DFT results

When the reaction O-H* + Ru(EtCp)2 → O-Ru(EtCp)* + EtCpH (Ru(EtCp)2 = bis(ethylcyclopentadienyl)ruthenium) at a full inhibitor layer of acetic acid (bound by AcOH + OH* → C2H3O2* + H2O; 0.7 per nm²) on methylated a-SiO$_2$ (SiOCH model) with 2.8 Si-CH$_3$ and 1.4 OH per nm² (supercell area of 1.45 nm²) is calculated with HSE06-D3(BJ)//r²SCAN+rVV10 (remark: not checked against measurements; one patch of a glass that a learned potential made; the slab may have a lower form), the transition-state energy (relative to the separated reactants) is 1.83 eV, the activation barrier (from the adsorbed state) is 2.63 eV, the shift of the transition-state energy by the inhibitor (inhibited less uninhibited surface, each at its best site) is 0.59 eV, the reaction energy (from the separated reactants to the adsorbed products) is 1.12 eV and the reaction energy (from the separated reactants to the separated products) is 2.48 eV.